| Formula | Space group | System | Functional | Remark | Result |
|---|---|---|---|---|---|
| trigonal NbTi2CN2 | P-3m1, trigonal | Ta replacing Nb (Ta(Nb)), 11.1% Ta | GGA-PBE | - | DOS within ~0.4 eV of EF 0.382 states/eV per atom |
| cubic GaAuLi2 | F-43m, cubic | Al replacing Ga (Al(Ga)), 1 in 8 | vdW-DF-cx | - | DOS within ~0.4 eV of EF 0.305 states/eV per atom |
| tetragonal Ru2LuSi2 | I4/mmm, tetragonal | - | GGA-PBEsol | - | DOS within ~0.4 eV of EF 0.482 states/eV per atom |
| tetragonal TiNb4N5 | I4/mmm, tetragonal | - | GGA-PBE | - | DOS within ~0.4 eV of EF 0.461 states/eV per atom |
| cubic ZnAgMg2 | Fm-3m, cubic | Cu replacing Ag (Cu(Ag)), 1 in 8 | PBE+D3 | - | DOS within ~0.4 eV of EF 0.267 states/eV per atom |
| monoclinic Sb4P3Cl3 | Pm, monoclinic | S replacing Cl (S(Cl)) (site 6 of 6), 8.33% S | PBE+D3(BJ) | - | DOS within ~0.4 eV of EF 0.164 states/eV per atom |
| NiCuAl | P3m1 | neutral Al-on-Ni antisite, 27-atom cell | WC | - | DOS within ~0.4 eV of EF 0.533 states/eV per atom |
| hexagonal NbTa5N6 | P-62m, hexagonal | C replacing N (C(N)) (next to 1 Nb and 4 Ta), 5.56% C | GGA-PBEsol | - | DOS within ~0.4 eV of EF 0.094 states/eV per atom |
| FeTi | Pm-3m | - | r²SCAN | - | DOS within ~0.4 eV of EF 0.251 states/eV per atom |
| hexagonal VSSe | P63mc, hexagonal | As replacing S (As(S)), 1 in 8 | PBE+D3(BJ) | - | DOS within ~0.4 eV of EF 0.650 states/eV per atom; spin polarisation of the electronic states near the Fermi level 1.00 %; largest single-site spin moment (m_max) 0.310 Bohr magnetons |
| fcc Cu | - | Au at a substitutional site (Au(Cu)), 1 in 27 | rVV10 | - | DOS within ~0.4 eV of EF 0.283 states/eV per atom |
| monoclinic Nb2ZrTa3N3 | Cm, monoclinic | - | GGA-PBEsol | - | DOS within ~0.4 eV of EF 0.334 states/eV per atom; mixing enthalpy with respect to P31m TaNbN and P31m TaZrN -10.90 meV per atom |
| beta-TiCl3 | - | - | GGA-PBEsol | doubtful | DOS within ~0.4 eV of EF 0.482 states/eV per atom |
| trigonal PdTeSe | P3m1, trigonal | S replacing Se (S(Se)) (site 1 of 3), 1 in 12 | PBE+D3(BJ) | - | DOS within ~0.4 eV of EF 0.473 states/eV per atom |
| fcc Co | - | Ni at a substitutional site (Ni(Co)), 1 in 27 | WC | - | DOS within ~0.4 eV of EF 1.133 states/eV per atom; spin polarisation of the electronic states near the Fermi level -61.00 %; net spin magnetisation per cell 43.01 Bohr magnetons; largest single-site spin moment (m_max) 1.690 Bohr magnetons |
| orthorhombic Mo3NbS8 | Imm2, orthorhombic | N replacing S (N(S)) (site 4 of 4), 3.12% N | LDA | doubtful: the average over energy may be far from the value at the Fermi level itself, and can even change the other way | DOS within ~0.4 eV of EF 0.246 states/eV per atom |
| L10 MnGa | P4/mmm | under +1.5% of biaxial strain in the (001) plane | r²SCAN | - | DOS within ~0.4 eV of EF 0.549 states/eV per atom; spin polarisation of the electronic states near the Fermi level -16.88 %; largest single-site spin moment (m_max) 3.108 Bohr magnetons |
| orthorhombic Nb2Hf4TiTaSi8 | Cmmm, orthorhombic | - | GGA-PBEsol | - | DOS within ~0.4 eV of EF 0.498 states/eV per atom |
| MgZn | Amm2 | - | revPBE+D3(BJ) | - | DOS within ~0.4 eV of EF 0.292 states/eV per atom |
| Pt4Ni4Ge3Si5 | Pm | Co substituting for Ni (next to 4 Pt and 6 Si), 1 in 8 | GGA-PBE | - | DOS within ~0.4 eV of EF 0.275 states/eV per atom |
| Bi2Ta3NbGe4Sb2 | I4mm | - | PBE+rVV10L | - | DOS within ~0.4 eV of EF 0.304 states/eV per atom |
| W3Ag | P2/m | neutral Ag vacancy, 24-atom cell | GGA-PBEsol | - | DOS within ~0.4 eV of EF 0.691 states/eV per atom |
| orthorhombic ordered Zr0.5Ti0.5Si | Pmc21, orthorhombic | - | LDA | - | DOS within ~0.4 eV of EF 0.375 states/eV per atom |
| Zr2SeTe3 | P3m1 | Nb substituting for Zr (next to 6 Te), 25% Nb | r²SCAN | - | DOS within ~0.4 eV of EF 0.438 states/eV per atom |